formula; symmetry; case; functional; remark; result
RuNi2Si6; P-3m1; +0.8% biaxial strain in the (0001) plane; PET-OMat-S (machine-learned potential); -; "strain energy per atom 1.086 meV/atom; mean in-plane stress σ_∥ (positive = tensile) 1.636 GPa"
ZrS2; -; two-dimensional (2D) nanosheet, +2% uniaxial strain along the shortest lattice vector; PET-MAD-S 1.6+D3(BJ) (machine-learned potential); -; "strain energy per atom 3.515 meV/atom; uniaxial stress (tension positive) 1.428 N/m"
ordered Sn0.25Si0.75C; Amm2; under uniaxial strain of +4.5% in the [001] direction, other dimensions fixed; GFN1-xTB (tight binding); -; "strain energy per atom 20.88 meV/atom; stress along the uniaxial loading direction (positive for tension) 12.45 GPa"
AgAl; R-3m; [0001] axis strained uniaxially by +0.8%; EAM (force field); doubtful: it relaxed to a cell whose proportions differ from the given one's by over 8%; "strain energy per atom 0.322 meV/atom; stress along the uniaxial loading direction (positive for tension) 0.764 GPa"
Si2GeSn; Pmm2; +4.5% shear strain between [100] and [001]; PBEsol; -; "strain energy per atom 8.017 meV/atom; shear stress τ 2.399 GPa"
ordered Ga0.75Al0.25As; Pm; ε_biax = +2% in the (001) plane; PBEsol; doubtful; strain energy per atom 8.883 meV/atom
ZrTi2PdSi4; Pm; [010] axis strained uniaxially by +3%; PET-MAD-S 1.6 (machine-learned potential); -; "strain energy per atom 6.581 meV/atom; stress along the uniaxial loading direction (positive for tension) 4.349 GPa"
Nb2Ti3N5; I4/mmm; [100] axis strained uniaxially by +2%; PET-OMat-S (machine-learned potential); -; "strain energy per atom 3.941 meV/atom; stress along the uniaxial loading direction (positive for tension) 6.088 GPa"
In2Ga5As7; R3m; ε_biax = +2% in the (0001) plane; GFN1-xTB (tight binding); -; "strain energy per atom 6.289 meV/atom; mean in-plane stress σ_∥ (positive = tensile) 2.022 GPa"
MgS; P63mc; -1.5% uniaxial strain along [1-100], other dimensions held; MACE-MPA-0 (machine-learned potential); -; "strain energy per atom 1.384 meV/atom; stress along the uniaxial loading direction (positive for tension) -1.280 GPa"
rutile NiF2; P42/mnm; +3% biaxial strain in the (001) plane, other dimensions held; CHGNet 0.3.0 (machine-learned potential); -; "strain energy per atom 8.509 meV/atom; mean in-plane stress σ_∥ (positive = tensile) 3.778 GPa"
SnSe2; -; two-dimensional (2D) nanosheet, in-plane strain: +0.5%, biaxial; SevenNet-0 (machine-learned potential); -; "strain energy per atom 0.364 meV/atom; average in-plane stress σ_2D (+ tensile, − compressive) 0.266 N/m"
Nb2ZrMoO8; Pmm2; under uniaxial strain of +3% in the [010] direction, other dimensions fixed; MACE-MPA-0 (machine-learned potential); -; "strain energy per atom 9.641 meV/atom; stress along the uniaxial loading direction (positive for tension) 8.831 GPa"
LiBaAs; P-6m2; +1.2% biaxial strain in the (0001) plane; PBE; -; "strain energy per atom 2.049 meV/atom; mean in-plane stress σ_∥ (positive = tensile) 1.024 GPa"
ordered Sn0.25Ge0.75O2; Pmmm; ε_biax = -1.5% in the (001) plane; PET-MAD-S 1.6 (machine-learned potential); -; "strain energy per atom 9.707 meV/atom; mean in-plane stress σ_∥ (positive = tensile) -10.70 GPa"
Ga4NP3; P-4m2; +2.25% shear strain between [100] and [001]; PET-OMAD-S (machine-learned potential); -; "strain energy per atom 1.846 meV/atom; shear stress τ 1.493 GPa"